First-principles data

Task: estimate the PBEsol ΔSCF on r2SCAN+rVV10 geometries result for a surface O atom (bonded to H and Si, and to Hf of the adsorbate; level with the adsorbate-free surface's top heavy atom) beside the adsorbed product of the step O-HfCl3* + Me2NNH2 → O-HfCl2(NHNMe2)* + HCl (earlier: HfCl4 binds at O-H and loses Cl as HCl) on OH-terminated α-cristobalite SiO2(101) bearing 4.9 single Si–OH groups per square nanometer (surface coverage 0.61 nm⁻²) (remark: its lab check passed, but had no case like this; the product may have lower forms).
Answer: O 1s binding energy (referenced to the vacuum level of the adsorbate-free surface, calibrated to one measured line) 539.08 eV and O 1s binding energy shift relative to the substrate peak 1.14 eV

Task: estimate the r2SCAN ΔSCF on r2SCAN+rVV10 geometries result for a surface O atom (bonded to H and Zr, and to In of the adsorbate; accepting an H bond from O; 0.3 Å below the adsorbate-free surface's top heavy atom) beside the adsorbed product of the step O-H* + InMe3 → O-InMe2* + CH4 on hydroxylated m-ZrO2(-111) with 2.3 terminal OH, 2.3 bridging OH and 2.3 H2O per nm² (surface coverage 0.75 nm⁻²) (remark: its lab check passed, but had no case like this; the product may have lower forms).
Answer: O 1s binding energy (referenced to the vacuum level of the adsorbate-free surface, calibrated to one measured line) 536.30 eV, O 1s binding energy shift relative to the substrate peak 1.79 eV, O 1s core-level shift excluding final-state screening, relative to the same line of the substrate 0.73 eV and O 1s core-level shift from the substrate line (final-state part only) 1.06 eV

Task: estimate the HSE06 ΔSCF on r2SCAN+rVV10 geometries result for an O atom (in C9H21O3Ti; bonded to C and Ti, and to Ti of the surface; one of 2 alike) of the adsorbed product of the step Ti(OiPr)4 → Ti(OiPr)3* + OiPr* on bare anatase TiO2(101) (coverage 0.86 per nm²) (remark: its lab check passed, but had no case like this; the product may have lower forms).
Answer: O 1s binding energy (referenced to the vacuum level of the adsorbate-free surface, calibrated to one measured line) 537.08 eV and O 1s binding energy shift relative to the substrate peak 1.44 eV

Q: What does PBEsol ΔSCF on r2SCAN+rVV10 geometries give for a surface O atom (bonded to H and 2 Al; donating an H bond to O; 3.4 Å below the adsorbate-free surface's top heavy atom) beside intact adsorbed Hf(MeCp)2Me(OMe) on amorphous Al2O3 bearing 7.2 OH groups per square nanometer (surface coverage 0.45 nm⁻²) (remark: its lab check passed, but had no case like this; one small patch, and a learned potential made the glass; the surface is metastable, as it has a lower form; a bond of the surface opens)?
A: The O 1s binding energy (referenced to the vacuum level of the adsorbate-free surface, calibrated to one measured line) is 536.79 eV and the O 1s binding energy shift relative to the substrate peak is 0.75 eV.

Q: What does HSE06 ΔSCF on r2SCAN+rVV10 geometries give for an O atom (in CO2; bonded to C, and to Hf of the surface) of reacted CO2 (turned into CH2NO2 (with NH2 from the slab, on Hf)) on aminated monoclinic HfO2(001), with 3.8 bridging NH2 and 3.8 bridging OH per nm² (coverage 0.95 per nm²) (remark: its lab check passed, but had no case like this; the surface is metastable, as it has a lower form; other products may be lower)?
A: The O 1s binding energy (referenced to the vacuum level of the adsorbate-free surface, calibrated to one measured line) is 536.44 eV and the O 1s binding energy shift relative to the substrate peak is 1.75 eV.

Q: What does PBEsol ΔSCF on r2SCAN+rVV10 geometries give for a surface O atom (bonded to Zn and Ga, and to Sn of the adsorbate; 0.5 Å below the adsorbate-free surface's top heavy atom) beside the adsorbed product of the step O-SnMe(NMe2)2* + H2O → O-SnMe(NMe2)(OH)* + HNMe2 (earlier: SnMe(NMe2)3 binds at O-H and loses NMe2 as HNMe2) on amorphous InGaZnO4 with 6.9 OH per nm² (coverage 0.86 per nm²) (remark: its lab check passed, but had no case like this; one small patch, and a learned potential made the glass; the surface is metastable, as it has a lower form; the product may have lower forms)?
A: The O 1s binding energy (referenced to the vacuum level of the adsorbate-free surface, calibrated to one measured line) is 535.08 eV and the O 1s binding energy shift relative to the substrate peak is 0.43 eV.

Q: What does HSE06 ΔSCF on r2SCAN+rVV10 geometries give for a surface O atom (bonded to 2 Zn, and to Ta of the adsorbate; 1.4 Å below the adsorbate-free surface's top heavy atom) beside reacted TaCl5 (split into Cl4Ta (on F, O and Zn) and Cl (on Zn)) on fluorinated wurtzite ZnO(10-10) (F coverage 11.9 nm⁻²) (surface coverage 0.75 nm⁻²) (remark: its lab check passed, but had no case like this; the surface is metastable, as it has a lower form; other products may be lower)?
A: The O 1s binding energy (referenced to the vacuum level of the adsorbate-free surface, calibrated to one measured line) is 538.42 eV and the O 1s binding energy shift relative to the substrate peak is 1.18 eV.

Q: What does PBEsol ΔSCF on r2SCAN+rVV10 geometries give for an O atom (in a molecule with no bond to the surface; bonded to C and Hf; O-C 1.39 Å, O-Hf 1.93 Å; one of 3 alike) of intact adsorbed Hf(OMe)4 on Ru(0001), with a full layer of H in fcc hollows (coverage 0.99 per nm²) (remark: its lab check passed, but had no case like this; the hole is probably overscreened in this small cell)?
A: The BE(O 1s) relative to the Fermi edge with single-line experimental calibration is 531.12 eV.

Task: estimate the PBEsol ΔSCF on r2SCAN+rVV10 geometries result for an O atom (in C11H10Co2O5; bonded to C; O-C 1.14 Å) of the adsorbed product of the step CCTBA → CO* + C11H10Co2O5* (CCTBA dissociates at its Co-C bond) on bare Cu(111) (coverage 1.14 per nm²) (remark: its lab check passed, but had no case like this; the product may have lower forms; a charge-transfer final state, so the main line may lie higher).
Answer: BE(O 1s) relative to the Fermi edge with single-line experimental calibration 533.11 eV

Task: estimate the r2SCAN ΔSCF on r2SCAN+rVV10 geometries result for an O atom (bonded to C; one of 2 alike) of intact adsorbed CoCp(CO)2 on bare GaAs(110) surface (surface coverage 0.74 nm⁻²) (remark: its lab check passed, but had no case like this; less sure, as electrons probably drifted into a level that the hole pulls down).
Answer: O 1s binding energy (referenced to the vacuum level of the adsorbate-free surface, calibrated to one measured line) 538.68 eV

Task: estimate the r2SCAN ΔSCF on r2SCAN+rVV10 geometries result for an O atom (in C6MoO6; bonded to C; one of 2 alike) of reacted Mo(CO)6 (split into C5MoO5 (on Ta) and CO (on Ta)) on bare θ-TaN(0001), ending in Ta (surface coverage 1.12 nm⁻²) (remark: its lab check passed, but had no case like this; the surface is metastable, as it has a lower form; other products may be lower; a charge-transfer final state, so the main line may lie higher).
Answer: BE(O 1s) relative to the Fermi edge with single-line experimental calibration 532.68 eV

Q: What does PBEsol ΔSCF on r2SCAN+rVV10 geometries give for an O atom (in C9H21O3Ti; bonded to C and Ti; one of 2 alike) of reacted Ti(OiPr)4 (split into C9H21O3Ti (on Mo and O) and C3H7O (on Mo)) on Mo(110) surface with a 1/2 ML (2×1) oxygen overlayer in threefold sites (surface coverage 0.55 nm⁻²) (remark: its lab check passed, but had no case like this; other products may be lower)?
A: The BE(O 1s) relative to the Fermi edge with single-line experimental calibration is 531.03 eV.

Q: What does PBEsol ΔSCF on r2SCAN+rVV10 geometries give for a surface O atom (bonded to 2 Y, and to Si of the adsorbate; 0.1 Å above the adsorbate-free surface's top heavy atom) beside reacted SiMe3Cl (split into C3H9Si (on O) and Cl (on Y)) on hydroxylated bixbyite Y2O3(111) substrate with 3.1 × 10¹⁴ bridging OH groups/cm² (surface coverage 0.52 nm⁻²) (remark: its lab check passed, but had no case like this; other products may be lower)?
A: The O 1s binding energy (referenced to the vacuum level of the adsorbate-free surface, calibrated to one measured line) is 534.46 eV and the O 1s binding energy shift relative to the substrate peak is 1.32 eV.

Task: estimate the PBEsol ΔSCF on r2SCAN geometries result for an O atom (bonded to 2 Hf at 1.92 to 2.01 Å with an angle of 130°; 2.6 Å from the defect's centre; 4.2 Å into the amorphous HfO2 from the electrode's outer plane) at F on O's site (2.0 Å into the amorphous HfO2 from the electrode's outer plane) in a stack of amorphous HfO2 between TiN(001) electrodes (remark: atoms' shifts narrowly missed their lab check; one small model of the interface; the stack has a lower, rebuilt form; the oxide's binding energies are probably too high).
Answer: O 1s XPS peak position in binding energy (EF = 0, calibrated to one measured peak) 530.88 eV

Q: What does HSE06 ΔSCF on r2SCAN+rVV10 geometries give for a surface O atom (bonded to 2 H and 3 Mg; donating an H bond to Cl, donating an H bond to O; 0.2 Å above the adsorbate-free surface's top heavy atom) beside intact adsorbed BCl3 on hydroxylated MgO(111) substrate with 13.1 × 10¹⁴ bridging OH groups/cm² (surface coverage 1.09 nm⁻²) (remark: its lab check passed, but had no case like this; a bond of the surface opens)?
A: The O 1s binding energy (referenced to the vacuum level of the adsorbate-free surface, calibrated to one measured line) is 536.28 eV and the O 1s binding energy shift relative to the substrate peak is 4.20 eV.

Task: estimate the RPBE ΔSCF on r2SCAN+rVV10 geometries result for an O atom (bonded to Ru; accepting an H bond from N; one of 2 alike) of intact adsorbed RuO4 on TiN(111) with a full NH adlayer extending the nitrogen sublattice (surface coverage 1.08 nm⁻²) (remark: its lab check passed, but had no case like this; an idealized termination; a bond of the surface opens).
Answer: BE(O 1s) relative to the Fermi edge with single-line experimental calibration 529.51 eV

Task: estimate the PBEsol ΔSCF on r2SCAN geometries result for an O atom (bonded to 1 Mg at 2.09 Å, 2 Zr at 2.12 to 2.22 Å and 1 Hf at 2.12 Å; bonded to the added Mg; 3.8 Å into the orthorhombic Hf0.5Zr0.5O2 from the electrode's outer plane that the polarization points towards) at Mg on Hf's site (3.0 Å into the orthorhombic Hf0.5Zr0.5O2 from the electrode's outer plane that the polarization points towards) in a stack of o-phase Hf0.5Zr0.5O2 MIM stack (TiN(111) electrodes, O excess of 5.6 atoms nm⁻²) (remark: atoms' shifts narrowly missed their lab check; one small model of the interface; the oxide has a head-to-head domain wall; the oxide's binding energies are probably too high).
Answer: O 1s XPS peak position in binding energy (EF = 0, calibrated to one measured peak) 531.72 eV

Task: estimate the HSE06 ΔSCF on r2SCAN+rVV10 geometries result for an O atom (in C4H12O4Ti; bonded to C and Ti; accepting an H bond from O) of reacted Ti(OMe)4 (turned into C4H13O5Ti (with OH from the slab, on Si)) on (2×1)-reconstructed Si(100) surface with one Si–OH and one Si–H per dimer, all Si–OH on the same side of the row (surface coverage 0.85 nm⁻²) (remark: its lab check passed, but had no case like this; the surface is metastable, as it has a lower form; other products may be lower).
Answer: O 1s binding energy (referenced to the vacuum level of the adsorbate-free surface, calibrated to one measured line) 535.65 eV

Q: What does PBEsol ΔSCF on r2SCAN+rVV10 geometries give for an O atom (bonded to H and C) of intact adsorbed tBuCOOH on pristine cobalt (0001) substrate (surface coverage 1.19 nm⁻²) (remark: its lab check passed, but had no case like this)?
A: The BE(O 1s) relative to the Fermi edge with single-line experimental calibration is 533.52 eV.

Q: What does r2SCAN ΔSCF on r2SCAN+rVV10 geometries give for a surface O atom (bonded to 2 Ga, and to Zn of the adsorbate; 1.8 Å below the adsorbate-free surface's top heavy atom; one of 2 alike) beside the adsorbed product of the step O-H* + O-ZnEt* → (O)2Zn* + C2H6 (earlier: ZnEt2 binds at O-H and loses Et as C2H6) on hydroxylated β-Ga2O3(010) surface with 5.8 terminal and 5.8 bridging OH groups per nm² (surface coverage 0.73 nm⁻²) (remark: its lab check passed, but had no case like this; the product may have lower forms)?
A: The O 1s binding energy (referenced to the vacuum level of the adsorbate-free surface, calibrated to one measured line) is 535.35 eV, the O 1s binding energy shift relative to the substrate peak is -0.39 eV, the O 1s core-level shift excluding final-state screening, relative to the same line of the substrate is -0.47 eV and the O 1s core-level shift from the substrate line (final-state part only) is 0.08 eV.

Task: estimate the HSE06 ΔSCF on r2SCAN+rVV10 geometries result for an O atom (in C2H3O2; bonded to C, and to La of the surface; accepting an H bond from O) of the adsorbed product of the step OH* + AcOH → OAc* + H2O on hydroxylated hexagonal La2O3(0001), with 10.0 OH per nm² (coverage 0.83 per nm²) (remark: its lab check passed, but had no case like this; one of several forms of this termination; the surface is metastable, as it has a lower form; the product may have lower forms; a little less sure, as it converged slowly).
Answer: O 1s binding energy (referenced to the vacuum level of the adsorbate-free surface, calibrated to one measured line) 535.70 eV